compound  space group  case  method  remark  formation enthalpy [eV]  lab value
MnFe9Co2  P4/mmm  neutral Mn-on-Fe antisite (site 4 of 4), 24-atom cell, from the pure elements  SevenNet-0 (machine-learned potential)  -  0.10  -
Ga3AlN2P2  P1  neutral Al vacancy (4-fold site), 32-atom cell, from the pure elements  r2SCAN+SOC  -  2.69  -
4H-GeC  -  neutral V_Ge center (site 1 of 2), 32-atom cell, C-rich  DFT-r2SCAN  -  6.90  -
Ge1 Pd1 Se4  -  neutral V_Se center (next to 2 Ge and 1 Pd) in a sheet, 36-atom cell, from the pure elements  DFT-PBEsol  -  0.75  -
Ce2Fe12Co5  R-3m  neutral Fe vacancy (9-fold site), 38-atom cell, from the pure elements  DFT-r2SCAN  doubtful  1.80  -
ZrTa2Pt2Se10  P3m1  neutral Ta vacancy (site 2 of 2), 45-atom cell, from the pure elements  PET-OMat-S (machine-learned potential)  doubtful: it includes the strain energy of another functional's geometry  2.72  -
cadmium mercury zinc sulfide CdHg3Zn2S6  No. 8  neutral Cd_Zn center (site 1 of 2), 36-atom cell, from the pure elements  DFT-PBEsol  -  0.19  -
hcp Rh  -  neutral V_Rh center, 36-atom cell, from the pure elements  PET-MAD-S 1.6 (machine-learned potential)  -  1.78  Rh (Fm-3m): vacancy formation energy = 1.71 eV